Formula & Space group & Method & Result \\
\hline
Ca$_3$Ag$_3$SbAs$_2$ & P-62m, no. 189 & DFT-r2SCAN & volume 22 A^3/atom \\
Ba$_2$Au$_3$Ga$_6$ & P-62m, no. 189 & DFT-r2SCAN & mean Bader atomic volume of barium 25.7 Å³; mean Bader atomic volume of gold 27.7 Å³; mean Bader atomic volume of gallium 19.7 Å³ \\
Rb$_6$MnS$_4$ & P6$_3$mc, no. 186 & r²SCAN+rVV10 & electron effective mass in the ab plane 0.49 mₑ; electron effective mass along [001] 0.51 mₑ \\
Cs2IrF6 & P-3m1 & DFT-r2SCAN & Néel temperature 1.9 K; molecular-field ordering temperature 3.7 K; paramagnetic Curie temperature θ$_p$ -2.2 K; magnon bandwidth W 2.1 meV; highest magnon speed 1.2 km s⁻¹; min. magnon speed 0.48 km s⁻¹ \\
La$_2$MgRh$_4$P$_3$ & P-4m2, no. 115 & DFT-r2SCAN & unscreened plasma energy of the conduction electrons 2.92 eV; minimum unscreened ħω_p over polarizations 2.31 eV; lowest bulk plasmon energy 15.84 eV; fraction of incident sunlight absorbed by an opaque specimen 50 %; visible light transmission (VLT) through a 10 nm film 29 %; spectral width of the hyperbolic regime 0.00 eV \\
SrAu$_2$Bi$_4$ & Cmmm, no. 65 & r²SCAN+rVV10 & abs. cross section per particle volume (small sphere in water, 400–700 nm) 19 μm²/μm³; abs. cross section per particle volume (small sphere in water, 700–1350 nm) 4.2 μm²/μm³ \\
Ta$_5$Ni$_4$As$_4$ & I4/m, no. 87 & DFT-r2SCAN & interband imaginary permittivity ε″ at 0.5 eV 56; interband imaginary permittivity ε″ at 0.75 eV 48; interband imaginary permittivity ε″ at 1 eV 39; interband imaginary permittivity ε″ at 1.25 eV 33; interband imaginary permittivity ε″ at 1.5 eV 29; interband imaginary permittivity ε″ at 2 eV 22 \\
K$_2$BaOsO$_4$ & I-4m2, no. 119 & r²SCAN shifted to the HSE06 gap & static refractive index n(0) 2.00; ε$_∞$ 4.00; index of refraction at 589 nm 2.10; Δn(λ → ∞) 0.221; double refraction for 589 nm light 0.217; energy at which direct absorption first reaches 1 per micrometre 1.98 eV \\
Sr$_3$NiOs$_2$O$_9$ & P-3m1, no. 164 & r²SCAN+U & computed smallest valence-to-conduction band separation at the same k-point 1.15 eV; computed band gap with SOC 0.94 eV \\
K$_2$Co$_3$Se$_4$ & Fmmm, no. 69 & DFT-r2SCAN & formation energy relative to the convex hull 72 meV atom⁻¹; cohesive energy (E$_{coh}$) 3.54 eV/atom; ρ 4.57 g/cm3 \\
AgMg$_2$NpO$_6$ & R3, no. 146 & r²SCAN shifted to the HSE06 gap & static refractive index n(0) 2.42; ε$_∞$ 5.84; index of refraction at 589 nm 3.60; Δn(λ → ∞) 0.028; double refraction for 589 nm light 0.154; energy at which direct absorption first reaches 1 per micrometre 2.07 eV \\
MnZr(AsO$_4$)$_2$ & I-4m2, no. 119 & r²SCAN+U & m$_e$* 0.51 mₑ \\